Sr4Au3Zn [No. 25] by r²SCAN → N(E_F) with SOC 0.59 per eV per atom